DFT results

- CaAg5Al7 in Imm2, No. 44: r²SCAN plasma frequency 4.79 eV, root-mean-square Fermi velocity 8.26 ×10⁵ m/s, resistivity–mean free path product (ρλ) 18.3 ×10⁻¹⁶ Ω m², plasma frequency along the direction where it is lowest 4.49 eV, highest plasma frequency ωp in any direction 5.16 eV, ρ0λ along the best axis 16.1 ×10⁻¹⁶ Ω m²
- MgSc2Hf3N6 in C2/m, No. 12: r²SCAN plasma frequency 5.32 eV, root-mean-square Fermi velocity 8.23 ×10⁵ m/s, resistivity–mean free path product (ρλ) 14.7 ×10⁻¹⁶ Ω m², plasma frequency along the direction where it is lowest 5.14 eV, highest plasma frequency ωp in any direction 5.59 eV, ρ0λ along the best axis 13.4 ×10⁻¹⁶ Ω m²
- Mn3CoAsP3 in Pm, No. 6: r²SCAN plasma frequency 1.84 eV, root-mean-square Fermi velocity 2.72 ×10⁵ m/s, resistivity–mean free path product (ρλ) 42.3 ×10⁻¹⁶ Ω m², plasma frequency along the direction where it is lowest 0.91 eV, highest plasma frequency ωp in any direction 2.70 eV, ρ0λ along the best axis 20.3 ×10⁻¹⁶ Ω m²
- Ti2Cr4Ga3C3 in C2/c, No. 15: r²SCAN plasma frequency 1.64 eV, root-mean-square Fermi velocity 1.76 ×10⁵ m/s, resistivity–mean free path product (ρλ) 34.7 ×10⁻¹⁶ Ω m², plasma frequency along the direction where it is lowest 0.99 eV, highest plasma frequency ωp in any direction 1.95 eV, ρ0λ along the best axis 24.7 ×10⁻¹⁶ Ω m²
- SrIn2Bi in P4/mmm, No. 123: r2SCAN+rVV10 plasma frequency 5.89 eV, root-mean-square Fermi velocity 9.78 ×10⁵ m/s, resistivity–mean free path product (ρλ) 14.7 ×10⁻¹⁶ Ω m², plasma frequency along the direction where it is lowest 5.76 eV, highest plasma frequency ωp in any direction 6.14 eV, ρ0λ along the best axis 13.3 ×10⁻¹⁶ Ω m²
- La6Ga2Si in Immm: r²SCAN plasma frequency 1.48 eV, root-mean-square Fermi velocity 1.76 ×10⁵ m/s, resistivity–mean free path product (ρλ) 43.3 ×10⁻¹⁶ Ω m², plasma frequency along the direction where it is lowest 1.37 eV, highest plasma frequency ωp in any direction 1.59 eV, ρ0λ along the best axis 38.7 ×10⁻¹⁶ Ω m²
- Mg5RhPt6 in Immm: r²SCAN plasma frequency 3.71 eV, root-mean-square Fermi velocity 4.77 ×10⁵ m/s, resistivity–mean free path product (ρλ) 18.4 ×10⁻¹⁶ Ω m², plasma frequency along the direction where it is lowest 2.75 eV, highest plasma frequency ωp in any direction 4.61 eV, ρ0λ along the best axis 12.0 ×10⁻¹⁶ Ω m²
- Sr2Au3GaGe4 in P-4m2, No. 115: r²SCAN plasma frequency 4.16 eV, root-mean-square Fermi velocity 7.39 ×10⁵ m/s, resistivity–mean free path product (ρλ) 22.1 ×10⁻¹⁶ Ω m², plasma frequency along the direction where it is lowest 2.60 eV, highest plasma frequency ωp in any direction 4.75 eV, ρ0λ along the best axis 17.5 ×10⁻¹⁶ Ω m²